DFT results

Task: estimate the scalar-relativistic r2SCAN result for the Ne–Ge pair (neutral atoms, isolated) (head-on approach along the lowest potential curve found, at the stated c.m. energy) (remark: not checked against measurements).
Answer: r_min(E = 1 eV) 1.884 Å, r_min(E = 3 eV) 1.616 Å, r_min(E = 10 eV) 1.333 Å, r_min(E = 30 eV) 1.098 Å, r_min(E = 100 eV) 0.862 Å and r_min(E = 300 eV) 0.644 Å

Task: estimate the RPBE result for a single Ir adatom at a close-packed step of Ta(110) (remark: the same calculation in r2SCAN+rVV10 missed its lab check on barriers).
Answer: upper-terrace diffusion barrier (hopping) 0.736 eV, energy barrier for hops parallel to the step, at its lower edge 0.643 eV, Ea for step descent by hopping (initial state at the upper step edge) 1.603 eV, excess energy of the hop-down transition state over the terrace-hop transition state 0.913 eV, exchange barrier for interlayer transport down the step, measured from the upper-edge site 0.872 eV and Ehrlich–Schwoebel barrier for exchange (step-descent saddle energy minus terrace saddle energy) 0.182 eV

Task: estimate the LDA result for a 3-layer stack of MoSi2N4 in AbBcBbA BcCaCcB AbBcBbA stacking (atomic planes listed from the bottom, A/B/C for anions and a/b/c for cations) (remark: not checked against measurements).
Answer: calculated band gap 1.6 eV

Task: estimate the r2SCAN-D4//ωB97X-D3(BJ) result for gaseous Zn(NEtMe)2 (name: bis(ethylmethylamido)zinc) (remark: not checked against measurements; the ion is at best metastable).
Answer: EA (adiabatic) 0.00 eV and vertical detachment energy (VDE) of the anion 1.17 eV

Q: What does HSE06 on r2SCAN+rVV10 geometries give for a free-standing (010) film of 3 cation layers cut from polar orthorhombic (Pca21) HfO2 (polar axis c, bare) (remark: not checked against measurements; it may have no barrier to the lower form; only metastable)?
A: The γ_surf (mean of both faces) is 2.3 J m⁻², the ΔE vs. bulk monoclinic (P21/c) is 1311.5 meV per cation and the magnitude of the vacuum-level step across the film is 0.20 eV.

Task: estimate the B3LYP-D4/C-PCM result for H₃PO₄-assisted hydrolysis of the Si–O bond in Si(CH₃)(OH)₂-OSi(OH)₃ (a low-k organosilicate cluster model) in aqueous solution (microsolvated by 3 additional H2O, c(etchant) = 1 mol/L, direct path without an adduct) (remark: this method missed its lab check).
Answer: free energy rise between the two structures that determine the ωB97M-V barrier (25 °C) 83.1 kJ mol⁻¹

Q: What does ωB97X-D3(BJ) give for gaseous GeMe3(dmae) (name: (2-dimethylaminoethoxy)trimethylgermane)?
A: The Ge Hirshfeld charge is 0.46 e, the sum of Hirshfeld atomic charges within each CH3 ligand is -0.10 e and the Hirshfeld charge on the 2-dimethylaminoethoxo ligand is -0.18 e.

Q: What does LDA on r2SCAN+rVV10 geometries give for an m-ZrO₂ (010) slab in vacuum (P21/c, 6 cation layers) (after adsorption of 2 H₂O per 27 Å² on each of the two surfaces) (remark: not checked against measurements; sensitive to the arrangement of H)?
A: The magnitude of the vacuum-level step across the film is 0.55 eV.

Task: estimate the TASK on r2SCAN geometries result for 3C-SiC (F-43m) with Ga on 6.25% of the C sites (3.0×10²¹ cm⁻³) (periodic array of neutral dopants, at the undoped r2SCAN lattice, no spin-orbit coupling) (remark: not checked against measurements; its carriers are neither clearly free nor bound; the valence band edge is ill-defined).
Answer: calculated mean energy of the lowest majority-spin impurity band in the gap (above the valence band edge) 0.72 eV, calculated bottom of the lowest majority-spin impurity band in the gap (above the valence band edge) 0.50 eV, calculated top of the lowest majority-spin impurity band in the gap (above the valence band edge) 1.46 eV, filling fraction of the lowest in-gap impurity band in the majority spin channel 98 %, share on Ga of the lowest majority-spin impurity band in the gap 33 % and share on Ga's neighbors of the lowest majority-spin impurity band in the gap 27 %

Task: estimate the r2SCAN+rVV10 result for an O atom (in a molecule with no bond to the surface; bonded to H and P; donating an H bond to O) of intact adsorbed BuPO3H2 on amorphous SiO₂ with a surface OH density of 4.1 nm⁻² (areal coverage of 0.69 per square nanometer) (remark: one small patch, and a learned potential made the glass; the surface is metastable, as it has a lower form).
Answer: r(O-H) 0.98 Å, r(O-P) 1.58 Å, H···O hydrogen-bond length (as donor) 1.78 Å and height h above the top non-H atom of the adsorbate-free slab -0.2 Å

Task: estimate the binary-encounter-Bethe (BEB) theory on Hartree-Fock orbitals with an ωB97M-V threshold result for gaseous InS (name: indium monosulfide) (remark: not checked against measurements).
Answer: peak total electron-impact ionisation cross-section 8.79 Å² and electron kinetic energy at the ionisation cross-section peak (E_peak) 58 eV

Q: What does r2SCAN+rVV10 give for a single Mo adatom on Mo(110) with Si in a quarter of its top layer (remark: the added element's arrangement is assumed)?
A: The distance to the closest Mo atom at the transition state for the easiest surface hop is 2.31 Å, the zTS − z_top(clean) for the lowest-barrier hop is 1.79 Å, the Bader partial charge at the lowest-barrier hop's transition state is 0.01 e and the absolute value of the Hirshfeld-projected spin moment on the adatom, easiest-hop TS is 0.00 μB.

Task: estimate the rev-vdW-DF2 result for the SiHN(CH₃)₂ adsorbate on a Si/Ti-terminated (131) slab of C54-type TiSi₂ (bulk axes a < b < c).
Answer: intra-adsorbate Si–H bond length 1.64 Å

Task: estimate the r2SCAN ΔSCF result for a Zn atom (neighbours O at 1.90, 1.97, 1.97 and 2.02 Å; nearest metal Ga at 2.97 Å) in amorphous InGaZnO4 (defect-free, quenched sample 6) (remark: not checked against measurements; a learned potential made the glass).
Answer: core-electron binding energy shift ΔCEBE of Zn 2p from the Zn mean in the defect-free film -0.52 eV

Q: What does RPBE//rev-vdW-DF2 give for the dissociation step *CCCCC → *CCC + *C2 on the (111) facet of Rh?
A: The transition-state energy relative to the adsorbed reactant is 1.50 eV.

Q: What does rev-vdW-DF2 give for the reaction CH3NH* → CH2NH* + H* on Al-terminated θ-CuAl2(001) (remark: not checked against measurements)?
A: The reaction energy with each species adsorbed separately is 0.04 eV.

Task: estimate the r2SCAN+rVV10 result for a top Zr atom (originally bonded to 6 O) carrying 1 OCH3 (the surface has 1 H on its O atoms) on m-ZrO₂(-111), clean surface (1.33 nm² surface cell).
Answer: q_Bader(Zr) 2.69 e, Σq_Bader over the ligands -0.70 e, outward displacement of the Zr atom -0.01 Å, minimum Zr-surface bond length 2.04 Å and number of remaining Zr–surface bonds 6

Task: estimate the PBE0-D3(BJ) result for gaseous Ge(NHtBu)4.
Answer: r(Ge-N) between the central atom and the ligand 1.830 Å, partial charge on the central Ge from IAO population analysis 1.31 e and Bader charge of the central Ge atom 2.22 e

Task: estimate the HSE06 on r2SCAN geometries result for a Zn atom (bonded to 4 O; 3.26 Å from the defect) at interstitial H (charge -1; as H on metal; nearest metals Ga at 1.6 Å, Zn at 2.4 Å, Ga at 3.0 Å, Ga at 3.2 Å and Zn at 3.3 Å) in amorphous oxide of Ga and Zn in the atomic ratio 1:1 (remark: such values missed their lab check; a learned potential made the glass; usually not the lowest form at this charge).
Answer: ⁶⁷Zn quadrupolar coupling constant C_Q 19.3 MHz

Task: estimate the r2SCAN-D4/SMD//B3LYP-D4 with no outer waters and a literature proton hydration energy result for the loss of H⁺ from [Mn(OH)₂(H₂O)₄]⁺ to give [Mn(OH)₃(H₂O)₃] in water (remark: the same calculation in ωB97M-V/SMD missed its lab check; the method's mean absolute error on like measurements is 4.0 log units).
Answer: −log₁₀ Ka (T = 25 °C) 3.9

Task: estimate the rev-vdW-DF2//r2SCAN+rVV10 result for the etch step CCl4(g) → CCl3 (on 1 Ru) + Cl (on 1 Ru), where the CCl3 is held only through its Cl, with no bond from its C to the surface (CCl4 breaking its C-Cl bond) on unpassivated RuAl(110) surface (1.00 nm² surface cell) (remark: not checked against measurements; a far lower form of the product probably exists; its electronic state is in doubt; r2SCAN+rVV10's magnetism here may be an artefact; the product is barely a minimum).
Answer: barrier height for the reverse reaction -0.10 eV

Experiment gives ZnO (P63mc) a defect level below the conduction band of 0.036 eV (single crystal, for Ni, donor, Ni 7.0e17 cm-3, Hall effect vs temperature).
Task: estimate the DD-r2SCAN result for Zn-site Ni in wurtzite ZnO (lowest-energy configuration for each charge state) (remark: not checked against measurements).
Answer: (0/1+) thermodynamic transition level above the valence band edge 1.28 eV, d(ET − EV)/dp, +1/0 level -2 meV/GPa and pressure coefficient of EC − ε(+1/0) 17 meV/GPa

Task: estimate the r2SCAN result for a freestanding [111]-oriented nanowire, 0.61 nm in diameter, of W [No. 229] (5 atoms per unit cell).
Answer: average relaxation-induced bond strain with respect to the ideal as-cut geometry -4.6 % and maximum wire width measured from nucleus to nucleus 4.7 Å

Q: What does r2SCAN+rVV10 give for one Pd atom on free-standing pristine monolayer h-BN, at 4% biaxial tension (where it lands) (remark: this method missed its lab check)?
A: The out-of-plane distance from the center plane of the sheet is 2.03 Å.